Relaxed structures from a DFT study of Sn on Se's site in Ge4SeS3 (P-1)

They can include metastable forms and reference structures, such as a clean host or a free molecule. Learned potentials proposed many of the starting structures, and made any amorphous part.

A periodic cell (Ge72S54Se17Sn, charge +1, atomic moments summing to 0.6 μB), relaxed in r2SCAN+rVV10:
144
Lattice="6.8548 8.5378 -10.6638 6.9353 8.5062 10.6651 10.3842 -8.4173 -10.6642" pbc="T T T"
Sn 17.812 0.886 -17.767
Ge 14.672 1.142 -17.598
Ge 14.237 -0.896 -14.652
Ge 13.084 4.741 -14.635
Ge 18.841 4.79 -14.631
Ge 16.424 1.918 -14.542
Se 14.38 -3.423 -14.403
Se 13.221 2.217 -14.422
Se 18.956 2.258 -14.39
S 16.609 -0.494 -14.348
S 15.446 5.106 -14.326
S 21.209 5.144 -14.32
S 11.454 -3.393 -12.275
S 13.75 -0.577 -12.294
S 12.582 5.065 -12.273
S 18.345 5.107 -12.274
S 10.318 2.244 -12.242
S 16.063 2.287 -12.204
Ge 11.365 -0.972 -11.99
Ge 10.197 4.667 -11.964
Ge 15.955 4.72 -11.966
Ge 13.675 1.843 -11.931
Ge 12.515 7.485 -11.911
Ge 18.276 7.521 -11.927
Ge 10.296 -7.239 -9.79
Ge 12.842 -4.492 -9.413
Ge 9.305 -1.71 -9.432
Ge 15.082 -1.622 -9.44
Ge 11.622 1.139 -9.369
Ge 17.382 1.175 -9.379
Ge 8.119 3.952 -9.416
Ge 13.871 4.017 -9.431
Ge 19.639 4.003 -9.443
Ge 16.21 6.828 -9.37
Ge 21.955 6.789 -9.447
S 10.39 -4.851 -9.271
Ge 10.443 6.817 -9.277
S 21.803 9.265 -9.279
S 12.711 -2.083 -9.12
S 9.239 0.699 -9.073
S 14.996 0.789 -9.08
S 11.5 3.562 -9.08
S 17.272 3.593 -9.1
S 13.821 6.432 -9.062
S 19.59 6.425 -9.1
S 16.131 9.248 -9.081
S 8.053 6.367 -9.015
S 10.302 9.222 -8.93
S 7.604 -5.017 -7.067
S 5.114 6.288 -7.051
Se 15.572 -2.001 -6.951
S 6.374 0.675 -7.019
S 12.136 0.708 -7.014
Se 20.126 3.613 -6.953
S 10.97 6.371 -6.954
S 16.752 6.419 -7.017
Ge 9.955 -4.709 -6.929
Se 9.815 -2.171 -6.926
Se 8.602 3.559 -6.924
Se 14.367 3.625 -6.948
Se 13.237 9.272 -6.914
Se 19.069 9.284 -6.945
Ge 6.519 -1.723 -6.721
Ge 12.322 -1.701 -6.738
Ge 8.739 1.033 -6.714
Ge 14.504 1.098 -6.713
Ge 5.299 3.896 -6.74
Ge 11.115 3.956 -6.708
Ge 16.878 4.01 -6.733
Ge 7.413 6.636 -6.699
Ge 13.351 6.744 -6.69
Ge 19.124 6.754 -6.715
Ge 15.737 9.659 -6.719
Ge 9.988 9.801 -6.537
Ge 8.434 -1.029 -3.956
Ge 14.207 -0.991 -3.967
Ge 5.019 1.86 -3.964
Ge 10.778 1.889 -3.983
Ge 16.588 1.922 -3.992
Ge 7.257 4.643 -3.969
Ge 13.021 4.67 -3.965
Ge 18.805 4.689 -3.961
Ge 9.648 7.547 -3.98
Ge 15.405 7.591 -3.983
Ge 17.637 10.346 -3.953
Ge 14.243 13.228 -3.967
Ge 11.864 10.329 -3.937
Se 15.534 5.065 -3.77
Se 5.179 -0.665 -3.74
Se 10.939 -0.636 -3.747
Se 16.721 -0.597 -3.734
S 7.381 2.235 -3.662
S 13.15 2.261 -3.699
Se 9.765 5.018 -3.739
S 12.01 7.922 -3.668
S 17.778 7.943 -3.678
Se 14.386 10.71 -3.716
S 16.61 13.582 -3.662
S 18.946 2.278 -3.644
S 2.271 -0.65 -1.585
S 8.031 -0.607 -1.59
S 13.791 -0.567 -1.612
S 4.523 2.182 -1.584
S 10.306 2.214 -1.613
S 16.046 2.277 -1.63
S 6.845 5.057 -1.598
S 12.621 5.075 -1.596
S 9.147 7.863 -1.612
S 14.922 7.888 -1.611
S 11.466 10.727 -1.552
S 13.739 13.557 -1.589
Ge 13.643 1.855 -1.353
Ge 2.155 1.756 -1.308
Ge 7.92 1.814 -1.307
Ge 4.478 4.616 -1.251
Ge 10.248 4.63 -1.253
Ge 16.009 4.712 -1.287
Ge 6.758 7.474 -1.325
Ge 12.531 7.498 -1.315
Ge 11.346 13.145 -1.3
Ge 13.703 15.966 -1.268
Ge 9.097 10.272 -1.235
Ge 14.887 10.303 -1.234
Ge 11.641 1.142 1.229
Ge 13.941 3.97 1.239
Ge 10.46 6.785 1.231
Ge 5.823 1.123 1.29
Ge 8.188 3.931 1.297
Ge 12.787 9.594 1.281
S 5.795 3.544 1.606
S 11.575 3.557 1.589
S 8.089 6.354 1.561
S 13.866 6.366 1.571
S 10.398 9.198 1.585
S 12.676 12.011 1.568
S 7.53 9.175 3.642
S 8.719 3.529 3.652
S 2.943 3.602 3.652
Se 10.95 6.403 3.723
Ge 7.693 6.776 3.924
Ge 9.896 9.516 3.947
Ge 5.304 3.907 3.967
Ge 11.081 3.882 3.961
Ge 9.613 7.443 6.698

A periodic cell (Ge32S24Se7Sn, charge +3, atomic moments summing to 0.6 μB), relaxed in r2SCAN+rVV10 with forces of up to 0.12 eV/Å left:
64
Lattice="2.3529 -11.3034 -0.0003 -11.5463 -0.0593 -0.0006 -3.515 2.8268 -10.6645" pbc="T T T"
Ge -1.279 -7.281 -10.079
Ge -6.865 -7.388 -9.5
Ge -10.228 -4.691 -9.373
Ge -4.559 -4.596 -9.402
Ge -7.997 -1.789 -9.428
Ge -2.233 -1.81 -9.435
Ge -11.345 0.929 -9.391
Ge -5.607 0.986 -9.373
S -12.686 -5.018 -9.177
S -13.77 0.565 -9.157
S -9.254 -7.942 -9.113
S -3.424 -7.89 -9.106
S -6.927 -4.981 -9.08
S -10.372 -2.281 -9.077
S -4.609 -2.194 -9.08
S -8.003 0.635 -9.081
Se -6.375 -7.775 -6.958
S -9.679 -5.155 -6.988
S -3.969 -5.03 -7.02
S -10.852 0.56 -7.016
S -5.011 0.577 -6.995
Se -7.52 -2.138 -6.933
Se -1.758 -2.086 -6.899
Ge -9.181 -7.472 -6.791
Ge -3.774 -7.394 -6.762
Ge -1.624 -4.729 -6.825
Ge -2.659 0.631 -6.841
Ge -7.329 -4.639 -6.685
Ge -10.729 -1.838 -6.719
Ge -5.015 -1.837 -6.687
Ge -8.491 0.98 -6.729
Sn -0.315 -7.905 -5.941
Ge -4.168 -9.524 -4.029
Ge -11.057 -3.879 -4.043
Ge -5.332 -3.853 -3.986
Ge -8.793 -1.172 -4.039
Ge -3.096 -1.062 -3.962
Ge -9.813 -9.644 -3.919
Ge -7.738 -6.805 -3.946
Se -5.225 -6.397 -3.752
Se -12.085 -0.809 -3.776
Se -6.29 -0.735 -3.777
S -7.507 -9.218 -3.677
S -1.788 -8.985 -3.691
Ge -2.167 -6.515 -3.741
Se -11.115 -6.421 -3.684
S -8.683 -3.58 -3.705
S -2.953 -3.457 -3.67
S -9.182 -0.768 -1.651
S -4.597 -9.18 -1.629
S -8.088 -6.362 -1.599
S -5.787 -3.521 -1.616
S -0.004 -3.522 -1.642
S -3.465 -0.628 -1.61
S 1.173 -9.179 -1.515
S -2.414 -6.228 -1.425
Ge -6.94 -9.674 -1.338
Ge -1.279 -9.559 -1.299
Ge -8.178 -3.911 -1.338
Ge -2.441 -3.782 -1.285
Ge -11.537 -1.201 -1.313
Ge -5.852 -1.106 -1.276
Ge -4.799 -6.742 -1.221
Ge -10.386 -6.784 -1.092

A periodic cell (Ge32S24Se7Sn, charge +4), relaxed in HSE06 with forces of up to 0.21 eV/Å left:
64
Lattice="2.3529 -11.3034 -0.0003 -11.5463 -0.0593 -0.0006 -3.515 2.8268 -10.6645" pbc="T T T"
Ge -1.354 -7.211 -9.942
Ge -6.941 -7.303 -9.576
Ge -2.308 -1.801 -9.469
Ge -10.306 -4.638 -9.374
Ge -4.606 -4.566 -9.411
Ge -8.056 -1.746 -9.446
Ge -11.392 0.963 -9.398
Ge -5.685 1.056 -9.389
S -13.821 0.573 -9.201
S -9.32 -7.893 -9.128
S -12.749 -4.978 -9.087
S -6.982 -4.918 -9.111
S -10.432 -2.237 -9.086
S -4.674 -2.165 -9.115
S -8.067 0.678 -9.091
S -3.497 -7.829 -9.033
Se -6.487 -7.749 -7.024
S -9.68 -5.102 -6.999
S -4.077 -4.939 -7.016
S -10.904 0.595 -7.041
S -5.051 0.573 -7.026
Ge -9.14 -7.349 -6.879
Se -7.587 -2.089 -6.945
Se -1.83 -2.016 -6.927
Ge -2.739 0.525 -6.923
Ge -8.555 0.998 -6.751
Ge -3.96 -7.285 -6.673
Ge -7.323 -4.58 -6.71
Ge -1.736 -4.619 -6.737
Ge -10.775 -1.787 -6.741
Ge -5.075 -1.836 -6.724
Sn 0.21 -8.391 -5.462
Ge -4.189 -9.525 -4.008
Ge -11.057 -3.829 -4.011
Ge -5.371 -3.823 -3.98
Ge -8.818 -1.153 -4.013
Ge -7.772 -6.721 -3.916
Ge -3.163 -1.066 -3.938
Ge -2.127 -6.56 -3.799
Se -5.255 -6.374 -3.754
Se -12.13 -0.801 -3.755
Se -6.316 -0.724 -3.774
Ge -9.749 -9.716 -3.686
S -8.697 -3.551 -3.681
S -2.983 -3.45 -3.671
S -7.551 -9.165 -3.641
S -1.812 -9.002 -3.611
Se -11.104 -6.364 -3.595
S -4.634 -9.161 -1.614
S -8.1 -6.314 -1.572
S -5.807 -3.51 -1.605
S -0.02 -3.495 -1.626
S -9.202 -0.736 -1.632
S -3.502 -0.633 -1.591
S 1.115 -9.132 -1.487
S -2.439 -6.215 -1.504
Ge -6.958 -9.652 -1.279
Ge -1.342 -9.573 -1.252
Ge -8.19 -3.87 -1.316
Ge -2.465 -3.783 -1.304
Ge -11.55 -1.191 -1.261
Ge -5.886 -1.106 -1.277
Ge -4.806 -6.713 -1.241
Ge -10.412 -6.716 -1.095

A periodic cell (Ge32S24Se7Sn, charge +3, net moment 1 μB), relaxed in HSE06:
64
Lattice="2.3529 -11.3034 -0.0003 -11.5463 -0.0593 -0.0006 -3.515 2.8268 -10.6645" pbc="T T T"
Ge -1.296 -7.24 -10.037
Ge -6.888 -7.356 -9.474
Ge -10.315 -4.615 -9.372
Ge -4.624 -4.561 -9.398
Ge -8.069 -1.751 -9.439
Ge -2.308 -1.787 -9.423
Ge -11.403 0.994 -9.352
Ge -5.663 1.015 -9.394
S -3.441 -7.854 -9.153
S -12.751 -4.996 -9.165
S -13.837 0.583 -9.157
S -9.264 -7.873 -9.066
S -6.992 -4.96 -9.076
S -10.448 -2.202 -9.086
S -4.682 -2.159 -9.088
S -8.055 0.667 -9.095
S -4.062 -4.99 -7.052
Se -6.27 -7.768 -6.974
S -9.79 -5.032 -6.999
S -10.896 0.624 -7.014
S -5.094 0.594 -7.012
Se -7.597 -2.094 -6.938
Se -1.822 -2.087 -6.901
Ge -2.768 0.529 -6.853
Ge -3.749 -7.352 -6.796
Ge -9.089 -7.266 -6.793
Ge -1.72 -4.706 -6.813
Ge -7.42 -4.596 -6.698
Ge -10.79 -1.773 -6.733
Ge -5.096 -1.818 -6.706
Ge -8.508 0.998 -6.748
Sn -11.333 -8.359 -5.621
Ge -4.185 -9.515 -4.005
Ge -11.071 -3.847 -4.026
Ge -5.385 -3.83 -3.967
Ge -8.827 -1.148 -4.017
Ge -7.775 -6.714 -3.909
Ge -3.173 -1.069 -3.944
Ge -2.151 -6.561 -3.787
Se -12.143 -0.787 -3.766
Se -6.327 -0.727 -3.765
Ge -9.778 -9.683 -3.741
S -7.563 -9.156 -3.655
Se -5.26 -6.374 -3.741
S -8.711 -3.548 -3.674
S -3.001 -3.449 -3.66
S -1.837 -8.998 -3.602
Se -11.124 -6.383 -3.611
S -4.64 -9.156 -1.622
S -8.109 -6.309 -1.555
S -5.824 -3.507 -1.597
S -0.04 -3.497 -1.639
S -9.218 -0.729 -1.63
S -3.516 -0.636 -1.599
S 1.113 -9.131 -1.514
S -2.45 -6.216 -1.473
Ge -6.956 -9.637 -1.295
Ge -1.366 -9.568 -1.254
Ge -8.207 -3.87 -1.301
Ge -2.481 -3.789 -1.298
Ge -11.561 -1.194 -1.28
Ge -5.896 -1.098 -1.262
Ge -4.818 -6.712 -1.227
Ge -10.42 -6.723 -1.081

A periodic cell (Ge32S24Se7Sn, charge +2), relaxed in HSE06 with forces of up to 0.12 eV/Å left:
64
Lattice="2.3529 -11.3034 -0.0003 -11.5463 -0.0593 -0.0006 -3.515 2.8268 -10.6645" pbc="T T T"
Ge -1.317 -7.184 -9.858
Ge -6.971 -7.384 -9.403
Ge -4.602 -4.577 -9.378
Ge -2.201 -1.876 -9.428
Ge -7.971 -1.782 -9.429
Ge -11.407 0.89 -9.436
Ge -5.671 1.069 -9.398
S -9.362 -8.022 -9.162
S -12.741 -4.947 -9.248
Ge -10.231 -4.717 -9.219
S -3.504 -7.801 -9.11
S -10.329 -2.31 -9.077
S -4.587 -2.182 -9.093
S -13.771 0.437 -9.132
S -8.058 0.641 -9.115
S -7.003 -4.963 -9.048
Sn -11.411 -8.001 -7.548
S -10.932 0.577 -7.079
S -5.049 0.736 -7.08
Se -6.421 -7.796 -6.963
S -4.039 -4.98 -7.05
Ge -1.637 -4.784 -6.863
Se -1.698 -2.269 -6.943
Se -7.447 -2.074 -6.945
Ge -3.924 -7.36 -6.754
Ge -2.63 0.804 -6.776
Ge -8.568 0.972 -6.771
S -9.677 -4.809 -6.744
Ge -7.279 -4.559 -6.663
Ge -10.747 -1.813 -6.719
Ge -4.95 -1.642 -6.745
Ge -9.794 -6.853 -5.625
Ge -4.162 -9.546 -4.02
Ge -2.138 -6.742 -3.97
Ge -5.399 -3.792 -3.987
Ge -11.166 -3.687 -3.97
Ge -8.838 -1.088 -4.024
Ge -3.123 -1.072 -4.024
Ge -9.895 -9.572 -3.917
Ge -7.694 -6.979 -3.909
Se -5.31 -6.382 -3.794
Se -12.121 -0.753 -3.781
Se -6.327 -0.741 -3.776
S -1.801 -9.102 -3.714
Se -11.166 -6.255 -3.661
S -8.776 -3.48 -3.682
S -3.019 -3.49 -3.69
S -7.553 -9.25 -3.577
S -8.175 -6.315 -1.725
S -4.579 -9.206 -1.61
S 1.085 -9.113 -1.556
S -2.441 -6.291 -1.621
S -5.838 -3.518 -1.627
S -0.081 -3.482 -1.614
S -9.228 -0.756 -1.627
S -3.484 -0.634 -1.64
Ge -8.227 -3.859 -1.351
Ge -1.353 -9.547 -1.332
Ge -2.508 -3.843 -1.344
Ge -11.612 -1.139 -1.282
Ge -5.849 -1.097 -1.271
Ge -4.772 -6.796 -1.24
Ge -6.884 -9.719 -1.121
Ge 1.089 -6.708 -1.114

A periodic cell (Ge32S24Se7Sn, charge +1, net moment 1 μB), relaxed in HSE06:
64
Lattice="2.3529 -11.3034 -0.0003 -11.5463 -0.0593 -0.0006 -3.515 2.8268 -10.6645" pbc="T T T"
Ge -1.371 -7.432 -10.107
Ge -6.872 -7.431 -9.364
Ge -4.506 -4.6 -9.372
Ge -8.064 -1.802 -9.407
Ge -2.256 -1.795 -9.391
Ge -5.785 0.982 -9.442
Ge -10.197 -4.717 -9.279
Ge -11.461 1.049 -9.344
S -3.557 -7.889 -9.225
S -13.873 0.581 -9.192
S -10.414 -2.281 -9.054
S -4.627 -2.2 -9.078
S -8.147 0.619 -9.092
S -9.267 -7.851 -8.972
S -6.867 -5.011 -9.047
S -12.535 -5.28 -8.877
S -5.212 0.643 -7.088
Sn -0.606 -7.389 -7.007
S -3.971 -5.043 -7.007
S -10.947 0.602 -7.011
Ge -2.91 1.112 -6.958
Se -6.315 -7.791 -6.905
S -9.608 -5.005 -6.934
Se -7.516 -2.139 -6.925
Se -1.787 -2.031 -6.893
Ge -3.712 -7.441 -6.837
Ge -7.275 -4.64 -6.673
Ge -10.794 -1.789 -6.711
Ge -5.029 -1.735 -6.72
Ge -8.576 0.988 -6.72
Ge -9.478 -7.361 -6.586
Ge -1.697 -4.574 -6.57
Ge -9.849 -9.581 -3.959
Ge -4.141 -9.531 -3.976
Ge -11.032 -3.94 -3.975
Ge -5.312 -3.882 -3.958
Ge -8.828 -1.182 -3.998
Ge -3.091 -1.088 -3.986
Ge -7.669 -6.782 -3.909
Ge -1.957 -6.707 -3.846
Se -12.105 -0.795 -3.758
S -1.767 -9.111 -3.671
Se -10.957 -6.47 -3.705
Se -5.148 -6.405 -3.716
S -2.936 -3.491 -3.672
Se -6.333 -0.753 -3.746
S -7.512 -9.198 -3.638
S -8.678 -3.574 -3.634
S -4.6 -9.203 -1.601
S -5.77 -3.545 -1.591
S -0.004 -3.523 -1.598
S -9.228 -0.734 -1.62
S -3.491 -0.666 -1.616
S 1.134 -9.154 -1.534
S -8.058 -6.377 -1.532
S -2.298 -6.313 -1.505
Ge -6.96 -9.624 -1.32
Ge -1.325 -9.578 -1.312
Ge -8.147 -3.95 -1.271
Ge -2.413 -3.889 -1.311
Ge -11.568 -1.204 -1.329
Ge -4.686 -6.773 -1.225
Ge -10.425 -6.748 -1.215
Ge -5.857 -1.129 -1.249

A periodic cell (Ge32S24Se7Sn), relaxed in HSE06:
64
Lattice="2.3529 -11.3034 -0.0003 -11.5463 -0.0593 -0.0006 -3.515 2.8268 -10.6645" pbc="T T T"
Ge -1.22 -7.299 -9.69
Ge -10.28 -4.598 -9.391
Ge -4.542 -4.596 -9.377
Ge -8.051 -1.768 -9.422
Ge -5.734 1.01 -9.398
Ge -6.881 -7.435 -9.348
S -12.727 -4.977 -9.255
Ge -2.224 -1.756 -9.335
Ge -11.494 1.037 -9.254
S -3.526 -7.831 -9.249
S -10.413 -2.192 -9.065
S -8.112 0.643 -9.071
S -6.918 -5.02 -9.037
S -4.604 -2.198 -9.038
S -9.249 -7.862 -8.895
S -13.861 0.579 -8.927
Sn -0.544 -7.793 -7.112
S -3.923 -5.069 -7.046
S -9.798 -4.924 -7.006
S -10.921 0.606 -6.951
S -5.286 0.643 -7.029
Se -6.225 -7.804 -6.887
Ge -3.695 -7.438 -6.929
Ge -1.556 -4.797 -6.924
Se -1.705 -2.248 -6.857
Se -7.54 -2.14 -6.933
Ge -7.449 -4.641 -6.685
Ge -10.763 -1.81 -6.674
Ge -5.066 -1.714 -6.69
Ge -8.537 0.97 -6.688
Ge -2.939 0.884 -6.567
Ge -9.547 -7.266 -6.511
Ge -9.939 -9.53 -4.012
Ge -4.189 -9.51 -3.962
Ge -3.093 -1.133 -3.968
Ge -7.695 -6.732 -3.908
Ge -1.972 -6.683 -3.865
Ge -5.272 -3.879 -3.924
Ge -11.093 -3.848 -3.924
Ge -8.868 -1.114 -3.937
S -1.819 -9.103 -3.686
Se -10.964 -6.386 -3.746
Se -5.146 -6.4 -3.71
Se -12.135 -0.753 -3.749
Se -6.362 -0.728 -3.721
S -7.594 -9.14 -3.627
S -8.727 -3.502 -3.612
S -2.912 -3.533 -3.594
S 1.081 -9.107 -1.66
S -4.643 -9.179 -1.594
S -5.792 -3.526 -1.579
S -0.01 -3.479 -1.556
S -9.285 -0.662 -1.574
S -3.492 -0.657 -1.595
S -8.091 -6.329 -1.535
S -2.29 -6.324 -1.517
Ge -7.041 -9.565 -1.294
Ge -1.293 -9.541 -1.34
Ge -10.479 -6.758 -1.256
Ge -8.182 -3.913 -1.258
Ge -2.391 -3.895 -1.257
Ge -11.647 -1.106 -1.264
Ge -4.681 -6.768 -1.231
Ge -5.849 -1.105 -1.232

A periodic cell (Ge32S24Se7Sn, charge -2), relaxed in HSE06 with forces of up to 0.12 eV/Å left:
64
Lattice="2.3529 -11.3034 -0.0003 -11.5463 -0.0593 -0.0006 -3.515 2.8268 -10.6645" pbc="T T T"
Ge -6.818 -7.46 -9.385
Ge -1.087 -7.407 -9.446
Ge -10.274 -4.63 -9.381
Ge -4.521 -4.603 -9.409
Ge -8.065 -1.761 -9.446
Ge -2.234 -1.773 -9.407
Ge -5.76 1.04 -9.403
Ge -11.52 1.031 -9.333
S -3.477 -7.838 -9.179
S -12.664 -5.031 -9.175
S -6.89 -5.031 -9.057
S -10.412 -2.208 -9.075
S -8.153 0.653 -9.079
S -9.181 -7.859 -9.036
S -4.598 -2.205 -9.042
S -13.895 0.561 -9.034
S -3.899 -5.079 -7.06
S -9.742 -4.99 -7.024
Se -7.525 -2.162 -6.966
S -10.977 0.629 -7.004
S -5.275 0.635 -7.04
Se -6.311 -7.804 -6.909
Se -1.721 -2.192 -6.93
Sn -0.556 -7.808 -6.826
Ge -3.744 -7.47 -6.831
Ge -1.539 -4.742 -6.824
Ge -9.493 -7.38 -6.66
Ge -7.41 -4.666 -6.712
Ge -10.803 -1.78 -6.706
Ge -5.05 -1.703 -6.702
Ge -2.893 0.855 -6.663
Ge -8.593 0.988 -6.703
Ge -1.706 -6.916 -4.521
Ge -9.951 -9.516 -3.989
Ge -4.112 -9.498 -3.95
Ge -7.676 -6.728 -3.967
Ge -11.121 -3.884 -3.918
Ge -5.271 -3.881 -3.941
Ge -8.895 -1.096 -3.924
Ge -3.117 -1.121 -3.943
Se -10.877 -6.388 -3.755
S -1.74 -9.261 -3.703
Se -5.155 -6.376 -3.685
Se -12.152 -0.742 -3.709
Se -6.387 -0.729 -3.711
S -7.582 -9.14 -3.646
S -8.744 -3.481 -3.635
S -2.934 -3.514 -3.591
S -4.596 -9.166 -1.596
S 1.121 -9.112 -1.639
S -8.114 -6.3 -1.58
S -5.806 -3.513 -1.579
S -0.002 -3.514 -1.562
S -3.507 -0.651 -1.558
S -9.294 -0.638 -1.563
S -2.293 -6.315 -1.52
Ge -7.008 -9.521 -1.295
Ge -1.264 -9.506 -1.347
Ge 1.046 -6.692 -1.258
Ge -8.196 -3.907 -1.293
Ge -4.588 -6.736 -1.204
Ge -2.394 -3.984 -1.237
Ge -11.651 -1.118 -1.198
Ge -5.854 -1.1 -1.225

A periodic cell (Ge32S24Se7Sn, charge -1, net moment 1 μB), relaxed in HSE06:
64
Lattice="2.3529 -11.3034 -0.0003 -11.5463 -0.0593 -0.0006 -3.515 2.8268 -10.6645" pbc="T T T"
Ge -1.124 -7.377 -9.529
Ge -6.866 -7.457 -9.37
Ge -10.269 -4.61 -9.394
Ge -4.501 -4.62 -9.375
Ge -8.056 -1.767 -9.434
Ge -2.228 -1.735 -9.374
Ge -5.747 1.019 -9.404
Ge -11.533 1.054 -9.308
S -3.491 -7.853 -9.217
S -12.675 -5.01 -9.223
S -6.882 -5.028 -9.067
S -10.412 -2.197 -9.08
S -4.6 -2.217 -9.063
S -8.134 0.643 -9.086
S -9.232 -7.844 -8.977
S -13.901 0.6 -8.978
S -3.885 -5.093 -7.046
S -9.756 -4.957 -7.026
Se -7.532 -2.15 -6.953
S -10.962 0.626 -6.995
S -5.286 0.627 -7.04
Se -6.293 -7.794 -6.911
Sn -0.623 -7.736 -6.898
Ge -3.704 -7.479 -6.868
Ge -1.519 -4.766 -6.871
Se -1.729 -2.184 -6.911
Ge -7.416 -4.656 -6.723
Ge -10.803 -1.779 -6.704
Ge -5.054 -1.72 -6.718
Ge -8.584 0.997 -6.711
Ge -9.552 -7.324 -6.589
Ge -2.933 0.914 -6.602
Ge -9.935 -9.533 -4.015
Ge -4.143 -9.525 -3.969
Ge -7.675 -6.752 -3.97
Ge -1.869 -6.783 -4.001
Ge -5.255 -3.893 -3.955
Ge -3.082 -1.134 -3.987
Ge -11.093 -3.872 -3.94
Ge -8.873 -1.111 -3.946
S -7.575 -9.152 -3.651
S -1.767 -9.182 -3.662
Se -10.915 -6.403 -3.736
Se -5.132 -6.407 -3.737
Se -12.128 -0.758 -3.742
Se -6.362 -0.744 -3.728
S -8.725 -3.5 -3.64
S -2.9 -3.54 -3.624
S 1.13 -9.13 -1.654
S -4.62 -9.185 -1.611
S -2.258 -6.35 -1.594
S -8.07 -6.328 -1.58
S -5.784 -3.534 -1.603
S 0.001 -3.496 -1.578
S -9.285 -0.658 -1.579
S -3.478 -0.684 -1.596
Ge -7.031 -9.556 -1.298
Ge -1.239 -9.564 -1.307
Ge -4.628 -6.774 -1.261
Ge -8.175 -3.924 -1.289
Ge -2.372 -3.943 -1.286
Ge -10.446 -6.779 -1.238
Ge -11.646 -1.105 -1.234
Ge -5.836 -1.12 -1.238

A periodic cell (Ge32S24Se7Sn, charge +2, net moment 2 μB), relaxed in HSE06:
64
Lattice="2.3529 -11.3034 -0.0003 -11.5463 -0.0593 -0.0006 -3.515 2.8268 -10.6645" pbc="T T T"
Ge -1.355 -7.26 -9.86
Ge -7.023 -7.397 -9.374
Ge -4.62 -4.597 -9.388
Ge -2.23 -1.887 -9.418
Ge -8.003 -1.785 -9.432
Ge -11.439 0.963 -9.418
Ge -5.702 1.047 -9.418
Ge -10.275 -4.669 -9.296
S -12.763 -4.975 -9.219
S -13.807 0.446 -9.167
S -9.431 -7.973 -9.078
S -3.559 -7.83 -9.133
S -7.013 -4.982 -9.06
S -10.373 -2.262 -9.089
S -4.62 -2.195 -9.101
S -8.067 0.632 -9.104
Sn -11.495 -7.908 -7.47
S -10.934 0.577 -7.068
S -5.074 0.656 -7.068
S -4.067 -4.991 -7.044
Se -6.423 -7.794 -6.933
Se -1.732 -2.206 -6.917
Se -7.49 -2.103 -6.942
Ge -2.726 0.79 -6.855
Ge -3.928 -7.376 -6.758
S -9.753 -4.883 -6.826
Ge -1.688 -4.742 -6.84
Ge -8.579 0.973 -6.751
Ge -7.367 -4.603 -6.675
Ge -10.75 -1.811 -6.722
Ge -4.994 -1.747 -6.741
Ge -9.735 -6.958 -5.652
Ge -4.163 -9.529 -3.997
Ge -5.338 -3.829 -3.992
Ge -11.098 -3.739 -3.987
Ge -8.827 -1.127 -4.027
Ge -3.12 -1.048 -4.013
Ge -9.86 -9.529 -3.922
Ge -7.602 -6.856 -3.87
Ge -2.1 -6.699 -3.939
Se -5.14 -6.391 -3.773
Se -12.134 -0.721 -3.798
Se -6.327 -0.741 -3.778
S -1.801 -9.076 -3.71
Se -11.097 -6.289 -3.652
S -8.721 -3.522 -3.672
S -2.974 -3.449 -3.694
S -7.518 -9.2 -3.607
S -3.494 -0.619 -1.656
S -4.596 -9.199 -1.603
S 1.101 -9.113 -1.578
S -8.072 -6.352 -1.592
S -2.354 -6.27 -1.589
S -5.8 -3.526 -1.631
S -0.053 -3.458 -1.631
S -9.241 -0.736 -1.649
Ge -1.341 -9.527 -1.348
Ge -8.179 -3.894 -1.325
Ge -2.463 -3.829 -1.341
Ge -11.61 -1.125 -1.323
Ge -5.858 -1.103 -1.284
Ge -6.939 -9.668 -1.232
Ge -4.705 -6.773 -1.237
Ge -10.383 -6.786 -1.101

A periodic cell (Ge32S24Se7Sn, charge +1, net moment 1 μB), relaxed in HSE06:
64
Lattice="2.3529 -11.3034 -0.0003 -11.5463 -0.0593 -0.0006 -3.515 2.8268 -10.6645" pbc="T T T"
Ge -1.12 -7.368 -9.482
Ge -6.848 -7.416 -9.448
Ge -10.257 -4.629 -9.404
Ge -4.521 -4.605 -9.419
Ge -8.019 -1.784 -9.427
Ge -2.243 -1.776 -9.431
Ge -5.693 1.009 -9.393
Ge -11.451 1 -9.349
S -12.683 -5.019 -9.172
S -3.46 -7.859 -9.13
S -6.892 -5.005 -9.087
S -10.386 -2.234 -9.072
S -4.61 -2.204 -9.082
S -13.845 0.583 -9.063
S -8.071 0.632 -9.071
S -9.219 -7.872 -9.047
S -9.687 -5.04 -7.024
S -3.949 -5.038 -7.044
S -10.917 0.599 -7.012
S -5.146 0.586 -7.019
Se -6.36 -7.794 -6.946
Se -7.508 -2.154 -6.941
Se -1.743 -2.135 -6.922
Ge -3.835 -7.413 -6.777
Ge -1.604 -4.681 -6.825
Ge -2.825 0.863 -6.751
Sn -0.672 -7.677 -6.671
Ge -9.48 -7.367 -6.731
Ge -7.333 -4.656 -6.721
Ge -10.772 -1.799 -6.703
Ge -5.014 -1.805 -6.715
Ge -8.554 0.976 -6.707
Ge -4.149 -9.527 -3.953
Ge -7.695 -6.804 -3.965
Ge -5.307 -3.867 -3.969
Ge -8.847 -1.141 -3.966
Ge -3.07 -1.104 -3.971
Ge -9.913 -9.549 -3.947
Ge -1.96 -6.728 -3.882
Ge -11.091 -3.883 -3.946
Se -5.182 -6.4 -3.762
Se -10.987 -6.419 -3.729
S -8.717 -3.536 -3.659
S -2.94 -3.501 -3.659
Se -12.112 -0.771 -3.741
Se -6.338 -0.746 -3.736
S -7.545 -9.188 -3.638
S -1.786 -9.13 -3.633
S -4.641 -9.18 -1.593
S 1.148 -9.148 -1.595
S -8.09 -6.348 -1.621
S -5.788 -3.538 -1.61
S -0.017 -3.497 -1.583
S -9.246 -0.71 -1.602
S -3.468 -0.668 -1.613
S -2.335 -6.301 -1.532
Ge -7.017 -9.609 -1.304
Ge -1.23 -9.565 -1.301
Ge -10.451 -6.79 -1.252
Ge -4.711 -6.758 -1.262
Ge -8.178 -3.928 -1.321
Ge -2.418 -3.877 -1.304
Ge -11.612 -1.137 -1.264
Ge -5.835 -1.124 -1.261
